DFT results

We ran vdW-DF-C09 on 15R-ZnS (R3m) (-0.75% uniaxial strain parallel to [0001]) and found that its orientationally averaged effective hole mass (harmonic average) is 0.399 m₀. In experiments on unstrained ZnS (phase not stated), the hole mass is 0.59 m_e.

We ran r2SCAN on Ir6WTa (P-6m2) and found that its volume per atom is 14.7 Å3/atom.

When La5P4S (Immm) is calculated with HSE06, the mean density of states in a window of roughly ±0.2 eV centred on EF is 0.191 states/eV per atom.

When Au2SiSe3 (Cc) is calculated with PBEsol, the ΔHf is -0.14 eV/atom.

When RuSrTeO6 (P312) is calculated with SCAN0, the largest on-site spin moment is 1.614 μ_B.

When CGeSi (P-3m1) is calculated with MS2 (remark: doubtful: it includes the strain energy of another functional's geometry), the ΔHf is 1.30 eV/atom.

We ran mTASK on ordered LuSc1.5Ga0.5N3 (Pm) and found that its theoretical minimum direct energy gap is 1.222 eV.

We ran GFN1-xTB (tight binding) on B5AlP5As (P3m1) (+3% uniaxial strain along [11-20], other dimensions held) and found that its total energy per atom referenced to zero strain is 9.818 meV atom⁻¹ and its uniaxial normal stress (compression negative) is 7.450 GPa.

When Co2LaP (Cmmm) (FM) is calculated with GAM, the mean density of states in a window of roughly ±0.4 eV centred on EF is 0.933 states/eV per atom, the spin polarization ratio near the Fermi energy is -41.94 % and the largest on-site spin moment is 1.059 μ_B.

When AlTiHf (P63/mmc) is calculated with r2SCAN, the theoretical VBM–CBM gap is 0.00 eV.

When Cr3Sr2As2O2 (I4/mmm) (spin polarization neglected) is calculated with r2SCAN, the mean density of states in a window of roughly ±0.4 eV centred on EF is 0.916 states/eV per atom.

When SbF3 (Ama2) is calculated with HLE17, the median photon energy of the optical transitions is 8.466 eV.

We ran BLYP on InLu3C (Pm-3m) (+1.6% biaxial strain parallel to (110)) and found that its mean density of states in a window of roughly ±0.2 eV centred on EF is 0.150 states/eV per atom, its total energy per atom referenced to zero strain is 6.410 meV atom⁻¹ and its mean biaxial stress (tension positive) is 2.744 GPa.

We ran LDA on Ti3Br2Cl4 (P3m1) (on the lattice of Zr3Br2Cl4) and found that its theoretical minimum direct energy gap is 0.337 eV.

When alpha-CF4 (C2/c) (at 2 GPa) is calculated with SOGGA, the theoretical VBM–CBM gap is 9.71 eV.

We ran PET-OMat-S (machine-learned potential) on V5Ta (P-3m1) and found that its bulk modulus is 166 GPa.

We ran r2SCAN on In2PdPtLa (P4/nmm) ([110], [001] shear strain component = +1.5%) (remark: doubtful: it relaxed to a cell whose proportions differ from the given one's by over 8%) and found that its theoretical VBM–CBM gap is 0.00 eV.

We ran PET-OMAD-S (machine-learned potential) on Ge3Sn3Se5Te (C2/m) and found that its softest optical mode frequency at q = 0 (negative if unstable) is -103.1 1/cm.

We ran LDA on ordered Ga0.5Al0.5Bi (Ama2) (remark: doubtful: it includes the strain energy of another functional's geometry) and found that its energy difference ΔE with respect to the I-42d ordered configuration is -0.756 meV atom⁻¹.

We ran PBEsol on MgNi6As4 (P-6m2) and found that its crystal density is 7.753 g/cm³, its mean nearest-neighbour (NN) spacing is 2.380 Å, its a-axis lattice constant is 6.851 Å, its length of lattice vector c is 3.563 Å and its mean distance between the Ni site and its first-shell neighbors is 2.528 Å.

We ran r2SCAN on Al4PtNi7 (Pm) and found that its theoretical VBM–CBM gap is 0.00 eV.

We ran SevenNet-0 (machine-learned potential) on MgBaSbH (P4/nmm) and found that its bulk modulus is 30 GPa.

When Ru3AlCo3 (R3m) is calculated with PBEsol (remark: not the ground state), the net spin moment is 0.53 Bohr magnetons per atom.

When ordered TiW0.5Mo0.5C2 (C2/m) is calculated with PET-OMat-S (machine-learned potential), the ΔHf is -0.47 eV/atom.

We ran r2SCAN on Hf4N3 (R-3m) and found that its ΔHf is -1.78 eV/atom.

When CoCu (P-3m1) is calculated with PBEsol, the elastic stiffness constant C13 is 108.3 GPa, the elastic stiffness constant C33 is 353.8 GPa, the elastic stiffness constant C44 is 66.38 GPa, the largest on-site spin moment is 1.634 μ_B, the spin-orbit-induced magnetic anisotropy energy (positive for an easy axis) is 0.027 meV atom⁻¹ and the magnetocrystalline anisotropy energy density (positive for an easy axis) is 0.400 MJ/m³.

When InCu2AgAu (R3m) is calculated with LDA (VWN), the mean density of states in a window of roughly ±0.2 eV centred on EF is 0.323 states/eV per atom.

We ran HSE06 on C8H28F10N4O2Ti2 (P21/c) (remark: not the ground state) and found that its theoretical VBM–CBM gap is 2.23 eV.

We ran r2SCAN on Al2Sc3Lu3N (Fmm2) and found that its volume per atom is 20.7 Å3/atom.

We ran PBEsol on CrZnF6 (R-3) and found that its net spin moment is 0.25 Bohr magnetons per atom.

When VNbNa2S4 (P-6m2) is calculated with HSE06, the theoretical VBM–CBM gap is 0.54 eV.

We ran MACE-MPA-0 (machine-learned potential) on Cs2PtCl4IBr (I4mm) (remark: without LO-TO splitting) and found that its highest Γ-point phonon frequency is 301 1/cm.